DFT results

* amorphous In-Ga-Zn oxide (In:Ga:Zn = 2:2:1), O atom (bonded to 1 In, 1 Ga and 1 Zn; 2.04 Å from the defect) at interstitial H (charge +1; as a hydroxyl; nearest metals Zn at 2.4 Å, Zn at 2.4 Å, In at 2.7 Å, In at 3.4 Å and Ga at 3.5 Å): HSE06 on r2SCAN geometries (remark: such values missed their lab check; a learned potential made the glass) ¹⁷O quadrupole coupling C_Q (eQV_zz/h) 4.96 MHz
* amorphous indium-gallium oxide (2:1 In:Ga), O atom (bonded to 2 In and 2 Ga at 1.82 to 2.22 Å), defect-free, melt-quenched sample 2: LAK on r2SCAN geometries (remark: such values missed their lab check; a learned potential made the glass) ¹⁷O quadrupole coupling C_Q (eQV_zz/h) -2.39 MHz
* amorphous In-Ga-Zn oxide (In:Ga:Zn = 2:3:1), O atom (bonded to 1 In, 1 Ga and 2 Zn; to 1 In, 1 Ga and 1 Zn without the defect; 2.86 Å from the defect) at interstitial H (charge -1; as a hydroxyl; nearest metals Zn at 2.4 Å, In at 2.5 Å, In at 2.5 Å, In at 2.6 Å and In at 2.9 Å): HSE06 on r2SCAN geometries (remark: such values missed their lab check; a learned potential made the glass; metals trap two of the electrons, and in HSE06 such forms are almost never as stable as charge +1; includes a lasting rearrangement of the glass) ¹⁷O quadrupole coupling C_Q (eQV_zz/h) -3.83 MHz
* a-In–Ga–Zn–O with cation ratio In:Ga:Zn = 3:1:2, O atom (bonded to 4 In; 3.08 Å from the defect) at interstitial H (charge -1; as H on metal; nearest metals Zn at 1.8 Å, In at 1.9 Å, Zn at 2.5 Å, In at 2.7 Å and Ga at 3.3 Å): LAK on r2SCAN geometries (remark: such values missed their lab check; a learned potential made the glass; usually not the lowest form at this charge; includes a lasting rearrangement of the glass; the sign means little, as η is near 1) ¹⁷O quadrupole coupling C_Q (eQV_zz/h) 2.40 MHz
* amorphous indium-zinc oxide (2:1 In:Zn), O atom (bonded to 4 In; 2.54 Å from the defect) at an O vacancy (charge +2; the missing O was bonded to 3 In and 1 Zn; nearest metals In at 2.1 Å, In at 2.2 Å, Zn at 2.3 Å, In at 2.7 Å and Zn at 3.2 Å): r2SCAN (remark: such values missed their lab check; a learned potential made the glass; includes a lasting rearrangement of the glass) ¹⁷O quadrupole coupling C_Q (eQV_zz/h) -2.45 MHz, EFG asymmetry parameter η 0.74
* a-InGaZnO<sub>4</sub> obtained at a quenching rate of 3 K ps⁻¹, O atom (bonded to 2 Ga and 1 Zn; 2.92 Å from the defect) at an O vacancy holding one H (charge -1; as H on metal; the missing O was bonded to 1 Ga and 2 Zn; nearest metals Ga at 1.8 Å, Zn at 2.0 Å, Zn at 2.7 Å, Ga at 3.0 Å and Ga at 3.3 Å): HSE06 on r2SCAN geometries (remark: such values missed their lab check; a learned potential made the glass; metals trap two of the electrons, and in HSE06 such forms are almost never as stable as charge +1; includes a lasting rearrangement of the glass) ¹⁷O quadrupole coupling C_Q (eQV_zz/h) 5.84 MHz
* a-In–Ga–Zn–O with cation ratio In:Ga:Zn = 5:1:6, O atom (bonded to 1 In, 1 Ga and 1 Zn at 1.84 to 2.15 Å), defect-free, melt-quenched sample 1: r2SCAN with semicore states (remark: such values missed their lab check; a learned potential made the glass) ¹⁷O quadrupole coupling C_Q (eQV_zz/h) 5.17 MHz
* amorphous In-Ga-Zn oxide (In:Ga:Zn = 10:1:1), O atom (bonded to 3 In; 3.84 Å from the defect) at interstitial H (charge -1; as a hydroxyl; nearest metals In at 2.5 Å, In at 2.6 Å, In at 2.8 Å, In at 2.8 Å and Zn at 3.4 Å): LAK on r2SCAN geometries (remark: such values missed their lab check; a learned potential made the glass; it may ionize in a larger cell; metals trap two of the electrons, and in HSE06 such forms are almost never as stable as charge +1) ¹⁷O quadrupole coupling C_Q (eQV_zz/h) 4.34 MHz
* amorphous In-Ga-Zn oxide (In:Ga:Zn = 3:1:1), O atom (bonded to 2 In and 1 Ga at 1.88 to 2.15 Å) (the higher in coupling of 2 such), defect-free, quenched sample 4: r2SCAN (remark: such values missed their lab check; a learned potential made the glass) ¹⁷O quadrupole coupling C_Q (eQV_zz/h) 3.32 MHz, EFG asymmetry parameter η 0.62
* amorphous In-Zn oxide (In:Zn = 1:3), O atom (bonded to 1 In and 3 Zn at 1.88 to 2.19 Å), defect-free, quenched sample 4: r2SCAN (remark: such values missed their lab check; a learned potential made the glass) ¹⁷O quadrupole coupling C_Q (eQV_zz/h) 2.91 MHz, EFG asymmetry parameter η 0.33
* a-In–Ga–Zn–O with cation ratio In:Ga:Zn = 4:2:3, O atom (bonded to 4 In; 3.86 Å from the defect) at an O vacancy (charge +2; the missing O was bonded to 1 In, 2 Ga and 1 Zn; nearest metals In at 2.2 Å, Ga at 2.2 Å, Ga at 2.4 Å, Zn at 3.1 Å and Ga at 3.2 Å): r2SCAN (remark: such values missed their lab check; a learned potential made the glass; the structure isn't a minimum in HSE06) ¹⁷O quadrupole coupling C_Q (eQV_zz/h) 1.97 MHz, EFG asymmetry parameter η 0.12
* a-In–Ga–Zn–O with cation ratio In:Ga:Zn = 2:1:1, O atom (bonded to 2 Ga and 2 Zn; 3.52 Å from the defect) at interstitial H (charge +1; as a hydroxyl; nearest metals Ga at 2.3 Å, In at 2.4 Å, Ga at 2.5 Å, Ga at 2.8 Å and In at 3.0 Å): HSE06 on r2SCAN geometries (remark: such values missed their lab check; a learned potential made the glass; the sign means little, as η is near 1) ¹⁷O quadrupole coupling C_Q (eQV_zz/h) -2.98 MHz
* a-In–Ga–Zn–O with cation ratio In:Ga:Zn = 1:3:6, O atom (bonded to 1 In and 3 Zn at 1.94 to 2.13 Å), defect-free, melt-quenched sample 3: LAK on r2SCAN geometries (remark: such values missed their lab check; a learned potential made the glass) ¹⁷O quadrupole coupling C_Q (eQV_zz/h) -3.09 MHz
* non-crystalline In<sub>2</sub>O<sub>3</sub>, O atom (bonded to 3 In; 3.75 Å from the defect) at interstitial H (charge +1; as a hydroxyl; nearest metals In at 2.6 Å, In at 2.6 Å, In at 2.6 Å, In at 3.1 Å and In at 3.5 Å): r2SCAN (remark: such values missed their lab check; a learned potential made the glass) ¹⁷O quadrupole coupling C_Q (eQV_zz/h) 5.76 MHz, EFG asymmetry parameter η 0.05
* amorphous In-Zn oxide (In:Zn = 1:1), O atom (bonded to 2 In and 2 Zn at 1.98 to 2.16 Å), defect-free, quenched sample 2: LAK on r2SCAN geometries (remark: such values missed their lab check; a learned potential made the glass) ¹⁷O quadrupole coupling C_Q (eQV_zz/h) 1.60 MHz
* amorphous Ga2O3, O atom (bonded to 3 Ga; 2.30 Å from the defect) at an O vacancy holding one H (charge -1; as H on metal; the missing O was bonded to 3 Ga; nearest metals Ga at 1.8 Å, Ga at 1.9 Å, Ga at 2.4 Å, Ga at 3.3 Å and Ga at 3.6 Å): LAK on r2SCAN geometries (remark: such values missed their lab check; a learned potential made the glass; metals trap two of the electrons, and in HSE06 such forms are almost never as stable as charge +1) ¹⁷O quadrupole coupling C_Q (eQV_zz/h) 5.73 MHz
* amorphous In-Ga-Zn oxide (In:Ga:Zn = 1:1:4), O atom (bonded to 1 In and 3 Zn; 2.86 Å from the defect) at interstitial H (charge -1; as H on metal; nearest metals Zn at 1.7 Å, Zn at 1.8 Å, Zn at 2.2 Å, Zn at 2.7 Å and Zn at 2.9 Å): LAK on r2SCAN geometries (remark: such values missed their lab check; a learned potential made the glass; usually not the lowest form at this charge) ¹⁷O quadrupole coupling C_Q (eQV_zz/h) -3.22 MHz
* a-In–Ga–Zn–O with cation ratio In:Ga:Zn = 2:1:2, O atom (bonded to 1 In and 3 Zn; 3.66 Å from the defect) at an O vacancy holding one H (charge +1; as H on metal; the missing O was bonded to 2 In and 2 Zn; nearest metals In at 2.1 Å, In at 2.3 Å, Zn at 2.5 Å, Zn at 3.1 Å and In at 3.7 Å): r2SCAN (remark: such values missed their lab check; a learned potential made the glass; the sign means little, as η is near 1) ¹⁷O quadrupole coupling C_Q (eQV_zz/h) 2.19 MHz, EFG asymmetry parameter η 0.92
* amorphous In-Ga-Zn oxide (In:Ga:Zn = 1:3:2), O atom (neighbours Ga at 1.81 Å (which has 4 O), Zn at 1.98 Å (4 O), Ga at 2.04 Å (5 O); 2.53 Å from the defect) at interstitial H (charge -1; as H on metal; nearest metals Zn at 1.7 Å, Zn at 1.7 Å, Zn at 2.4 Å, Zn at 3.1 Å and In at 3.1 Å): r2SCAN (remark: such values missed their lab check; a learned potential made the glass; usually not the lowest form at this charge) ¹⁷O quadrupole coupling C_Q (eQV_zz/h) 6.19 MHz, EFG asymmetry parameter η 0.20
* amorphous indium-gallium oxide (3:1 In:Ga), O atom (bonded to 4 In at 2.03 to 2.19 Å), defect-free, melt-quenched sample 2: r2SCAN with semicore states (remark: such values missed their lab check; a learned potential made the glass) ¹⁷O quadrupole coupling C_Q (eQV_zz/h) 1.92 MHz
* amorphous In-Ga-Zn oxide (In:Ga:Zn = 4:1:1), O atom (bonded to 2 In, 1 Ga and 1 Zn; 2.54 Å from the defect) at an O vacancy holding one H (charge +1; as H on metal; the missing O was bonded to 2 In, 1 Ga and 1 Zn; nearest metals Ga at 2.0 Å, Zn at 2.2 Å, In at 2.4 Å, In at 2.6 Å and In at 2.8 Å): HSE06 on r2SCAN geometries (remark: such values missed their lab check; a learned potential made the glass) ¹⁷O quadrupole coupling C_Q (eQV_zz/h) 2.79 MHz
* a-In–Ga–Zn–O with cation ratio In:Ga:Zn = 3:2:1, O atom (bonded to 3 Ga; 3.18 Å from the defect) at interstitial H (charge +1; as a hydroxyl; nearest metals Ga at 2.4 Å, Zn at 2.5 Å, Ga at 3.1 Å, In at 3.2 Å and Zn at 3.7 Å): r2SCAN (remark: such values missed their lab check; a learned potential made the glass) ¹⁷O quadrupole coupling C_Q (eQV_zz/h) 4.25 MHz, EFG asymmetry parameter η 0.22
* a-In–Ga–Zn–O with cation ratio In:Ga:Zn = 5:1:3, O atom (bonded to 2 In and 2 Zn; 3.40 Å from the defect) at an O vacancy (charge +2; the missing O was bonded to 2 In, 1 Ga and 1 Zn; nearest metals In at 2.3 Å, In at 2.3 Å, Zn at 2.5 Å, Ga at 2.9 Å and In at 3.3 Å): r2SCAN (remark: such values missed their lab check; a learned potential made the glass; the structure isn't a minimum in HSE06; includes a lasting rearrangement of the glass) ¹⁷O quadrupole coupling C_Q (eQV_zz/h) 3.38 MHz, EFG asymmetry parameter η 0.59
* a-In–Ga–Zn–O with cation ratio In:Ga:Zn = 1:4:1, O atom (bonded to 2 In and 1 Ga; 3.15 Å from the defect) at an O vacancy (charge 0; the missing O was bonded to 1 In and 2 Ga; nearest metals In at 1.1 Å, Ga at 1.5 Å, Ga at 3.2 Å, Ga at 3.3 Å and Ga at 3.4 Å): HSE06 on r2SCAN geometries (remark: such values missed their lab check; a learned potential made the glass; includes a lasting rearrangement of the glass) ¹⁷O quadrupole coupling C_Q (eQV_zz/h) 5.00 MHz